Formula & Space group & Method & Result & measured \\
\hline
Hf$_4$GeAs$_7$ & Pm & r2SCAN & DOS at E$_F$ 0.17 per eV per atom & - \\
Sr$_2$Pt$_4$AgSb$_3$ & P$\bar{4}$m2 & r2SCAN & N(E$_F$) including spin-orbit coupling 0.38 per eV per atom & - \\
Ti$_4$AsTe$_5$ & C2/m & r2SCAN & bandgap calculated with spin–orbit coupling (SOC) 0.00 eV & - \\
Fe$_2$Ni$_3$ & Fdd2 & r2SCAN & bare plasma frequency ω$_{pl}$ 5.36 eV; Fermi velocity v$_F$ (rms) 4.59 ×10⁵ m/s; λ × ρ$_0$ 12.4 ×10⁻¹⁶ Ω m²; minimum plasma frequency 5.07 eV; highest plasma frequency ω$_p$ in any direction 5.55 eV; resistivity scaling figure of merit ρλ for the best axis 12.0 ×10⁻¹⁶ Ω m² & - \\
Y$_3$Ga$_3$Si$_2$ & Cmcm & r2SCAN & number of 3p electrons per silicon atom in filled states 2.9; occupied Si 3p band centre relative to E$_F$ -3.48 eV & - \\
claudetite (As$_2$O$_3$) & P2$_1$/c & r²SCAN+rVV10 & formation energy from the elements -1.2 eV/atom & formation enthalpy -156.2 kcal/mol (claudetite, single crystal, 298 K) \\
LiBaLuO$_3$ & Cmcm & r2SCAN & atomic volume 14 Å^3/atom & - \\
Ba$_2$ScInO$_6$ & Fm$\bar{3}$m & r2SCAN & reflectance dip wavelength 540 nm; reflectivity at the dip 0.0 % & - \\
CsSmP4O12 & P21/c & r2SCAN & bulk/shear modulus ratio 1.61; longitudinal sound velocity v$_L$ 5.29 km/s; transverse sound velocity 3.08 km/s; Debye sound velocity v$_D$ 3.42 km/s; θ$_{Debye}$ 423 K; κ$_{min}$ 1.1 W/(m·K) & - \\
La$_6$Pd$_5$Pt & Immm & r2SCAN & absorption cross section per unit volume of a small sphere in water from 400 to 700 nm 19 μm²/μm³; absorption cross section per unit volume of a small sphere in water from 700 to 1350 nm 10 μm²/μm³ & - \\
La3Rh4Sb4 & Immm & r2SCAN & lightness (L*) 74; CIE 1976 a* coordinate 3; CIELAB yellow-blue coordinate b* 0.00; colour coordinate C* (CIELAB) 3 & - \\
LiAgAl$_2$Te$_4$ & I$\bar{4}$ & r²SCAN+rVV10 & elastic modulus c$_{16}$ -0.6 GPa & - \\